{"formula": "ZnNi4AlP", "sg": "P4/mmm", "xc": "PBEsol+DMFT", "largest lasting moment of a d shell in the paramagnet [μB]": 0.072, "largest instantaneous moment of a d shell [μB]": 0.973, "mass enhancement of the quasiparticles": 1.281}
{"formula": "NiCuAs", "sg": "P4/nmm", "case": "on the lattice of NiZnAs", "xc": "PBEsol+DMFT", "largest lasting moment of a d shell in the paramagnet [μB]": 0.094, "largest instantaneous moment of a d shell [μB]": 0.991, "mass enhancement of the quasiparticles": 1.237}
{"formula": "TiIn3", "sg": "I4/mmm", "xc": "PBEsol+DMFT", "largest lasting moment of a d shell in the paramagnet [μB]": 0.242, "largest instantaneous moment of a d shell [μB]": 1.722, "mass enhancement of the quasiparticles": 1.228}
{"formula": "NiSi", "sg": "Pmmn", "xc": "PBEsol+DMFT", "largest lasting moment of a d shell in the paramagnet [μB]": 0.030, "largest instantaneous moment of a d shell [μB]": 0.967, "mass enhancement of the quasiparticles": 1.112}
{"formula": "Ti4Co7Ni", "sg": "P2/m", "xc": "PBEsol+DMFT", "largest lasting moment of a d shell in the paramagnet [μB]": 0.250, "largest instantaneous moment of a d shell [μB]": 1.637, "mass enhancement of the quasiparticles": 1.402}
{"formula": "Ta5NbC4", "sg": "P4/m", "case": "at 6 GPa", "xc": "PBEsol+DMFT", "largest lasting moment of a d shell in the paramagnet [μB]": 0.081, "largest instantaneous moment of a d shell [μB]": 1.661, "mass enhancement of the quasiparticles": 1.018}
{"formula": "Au8MnCu3", "sg": "C2/m", "xc": "PBEsol+DMFT", "largest lasting moment of a d shell in the paramagnet [μB]": 3.836, "largest instantaneous moment of a d shell [μB]": 3.928}
{"formula": "FePt4Ni4", "sg": "I4/mmm", "xc": "PBEsol+DMFT", "largest lasting moment of a d shell in the paramagnet [μB]": 2.743, "largest instantaneous moment of a d shell [μB]": 2.927}
{"formula": "D03 Fe3Ge", "case": "+1.2% uniaxial strain along [111]", "xc": "PBEsol+DMFT", "largest lasting moment of a d shell in the paramagnet [μB]": 2.412, "largest instantaneous moment of a d shell [μB]": 2.652}
{"formula": "In2Ti2O7", "sg": "C2/m", "case": "-1% biaxial strain in the (001) plane", "xc": "PBEsol+DMFT", "largest lasting moment of a d shell in the paramagnet [μB]": 0.000, "largest instantaneous moment of a d shell [μB]": 1.196}
{"formula": "Ti2Pt2S3Se5", "sg": "Pm", "case": "+1.5% uniaxial strain along [001]", "xc": "PBEsol+DMFT", "largest lasting moment of a d shell in the paramagnet [μB]": 0.072, "largest instantaneous moment of a d shell [μB]": 1.455}
{"formula": "VFe2Ga", "sg": "Fm-3m", "xc": "PBEsol+DMFT", "largest lasting moment of a d shell in the paramagnet [μB]": 0.081, "largest instantaneous moment of a d shell [μB]": 1.742}
{"formula": "TiAu3", "sg": "Pm-3m", "xc": "PBEsol+DMFT", "largest lasting moment of a d shell in the paramagnet [μB]": 1.287, "largest instantaneous moment of a d shell [μB]": 1.942, "mass enhancement of the quasiparticles": 2.014}
{"formula": "TiMoVCrC2", "sg": "P4mm", "xc": "PBEsol+DMFT", "largest lasting moment of a d shell in the paramagnet [μB]": 0.184, "largest instantaneous moment of a d shell [μB]": 1.921, "mass enhancement of the quasiparticles": 1.186}
{"formula": "MnRe3Ga4Si4", "sg": "I4mm", "xc": "PBEsol+DMFT", "largest lasting moment of a d shell in the paramagnet [μB]": 0.092, "largest instantaneous moment of a d shell [μB]": 1.761, "mass enhancement of the quasiparticles": 1.091}
{"formula": "TaMnCrS6", "sg": "Cm", "xc": "PBEsol+DMFT", "largest lasting moment of a d shell in the paramagnet [μB]": 3.013, "largest instantaneous moment of a d shell [μB]": 3.263}
{"formula": "NbS2", "sg": "P63/mmc", "xc": "PBEsol+DMFT", "largest lasting moment of a d shell in the paramagnet [μB]": 0.261, "largest instantaneous moment of a d shell [μB]": 1.688, "mass enhancement of the quasiparticles": 1.145}
{"formula": "KLiPdF6", "sg": "P312", "xc": "PBEsol+DMFT", "largest lasting moment of a d shell in the paramagnet [μB]": 0.037, "largest instantaneous moment of a d shell [μB]": 1.007}
{"formula": "CoI3", "sg": "R-3", "case": "at 3 GPa", "xc": "PBEsol+DMFT", "largest lasting moment of a d shell in the paramagnet [μB]": 0.000, "largest instantaneous moment of a d shell [μB]": 1.290}
{"formula": "HfV5C3N3", "sg": "P3m1", "xc": "PBEsol+DMFT", "largest lasting moment of a d shell in the paramagnet [μB]": 0.175, "largest instantaneous moment of a d shell [μB]": 1.737, "mass enhancement of the quasiparticles": 1.246}
{"formula": "K2VMnF6", "sg": "Fm-3m", "xc": "PBEsol+DMFT", "largest lasting moment of a d shell in the paramagnet [μB]": 4.918, "largest instantaneous moment of a d shell [μB]": 4.926}
{"formula": "Hf2TaTi3N6", "sg": "R32", "xc": "PBEsol+DMFT", "largest lasting moment of a d shell in the paramagnet [μB]": 0.096, "largest instantaneous moment of a d shell [μB]": 1.415, "mass enhancement of the quasiparticles": 1.113}
{"formula": "Ta7Mo", "sg": "P4/mmm", "xc": "PBEsol+DMFT", "largest lasting moment of a d shell in the paramagnet [μB]": 0.065, "largest instantaneous moment of a d shell [μB]": 1.737, "mass enhancement of the quasiparticles": 1.011}
{"formula": "Mn4Fe2Si3Ge3", "sg": "Imm2", "xc": "PBEsol+DMFT", "largest lasting moment of a d shell in the paramagnet [μB]": 1.669, "largest instantaneous moment of a d shell [μB]": 2.434}